Computed values

Crystal  Case  Method  Remark  Result
gas-phase reaction RuBr3 + SiH4 → RuHBr2 + SiH3Br  -  ωB97M(2)//PBE0-D3(BJ)  not checked against measurements; oxidative addition wasn't searched  enthalpy of activation at 298 K (one step, relative to separated reactants) 4.0 kJ/mol
gas-phase reaction Nb(OMe)5 + H2O → Nb(OH)(OMe)4 + MeOH  -  PBE0-D3(BJ)  not checked against measurements; the saddle lies below the separated products; the reactants first form a complex; the barrier from the reactants' complex may be much higher  enthalpy of activation at 298 K (one step, relative to separated reactants) -19.8 kJ/mol; entropy of activation at 298 K and 1 bar (elementary step, from separated reactants) -167 J/(mol K)
gas-phase reaction HfI4 + Si(OSiH3)3 → HfI3 + SiI(OSiH3)3  second reactant: a molecular model of an E′ centre, which is a threefold Si with an unpaired electron; surface modeled: silica  PBE0-D3(BJ)//ωB97X-D3(BJ)  not checked against measurements; the saddle lies below the separated products; another of the model's groups binds in the highest saddle, which may lie too low; strong spin-orbit coupling is left out  298 K activation enthalpy for the doublet channel measured from the separated-reactant asymptote -24.0 kJ/mol
gas-phase reaction Al(CH3)2Cp → Al(CH3) + cyclo[CH(CH3)CHCHCHCH]  -  ωB97M-V//PBE0-D3(BJ)  this method missed its lab check on main-group barriers  ΔH‡ at 298 K for one step 312.3 kJ/mol
gas-phase reaction Al(C2H5)2Cl → AlH(C2H5)Cl + C2H4  -  r2SCAN+rVV10//PBE0-D3(BJ)  the same calculation in ωB97M-V missed its lab check on main-group barriers; the saddle lies below the separated products  ΔH‡ at 298 K for one step 119.8 kJ/mol
gas-phase oxidative addition Ir(hfac)(CO)2 + H2 → IrH2(hfac)(CO)2  hfac: hexafluoroacetylacetonate  PW6B95-D3(BJ)//ωB97X-D3(BJ)  the same calculation in ωB97M-V missed its lab check on activation energies  ΔH‡ (298 K, singlet path, vs. separated reactants) 98.0 kJ/mol
the gas-phase reaction HfCpCl3 + Si(CH3)(OSiH3)3 → Hf(CH3)Cl3 + Si(OSiH3)3(cyclo[CHCHCHCHCH])  second reactant: a molecular model of a methyl; surface modeled: a low-k organosilicate  PW6B95-D3(BJ)//ωB97X-D3(BJ)  not checked against measurements; another of the model's groups binds in the highest saddle, which may lie too low; part of the path wasn't followed, so the barrier may be higher  ΔH‡ (298 K, singlet path, vs. separated reactants) 214.4 kJ/mol
gas-phase reaction SiH3N(C(CH3)(NCH(CH3)2))(CH(CH3)2) → CH3CH(CH3)NC(CH3)NC(CH3)CH3 + SiH4  -  RPBE//PBE0-D3(BJ)  the same calculation in ωB97M-V missed its lab check on main-group barriers  ΔH‡ at 298 K for one step 200.4 kJ/mol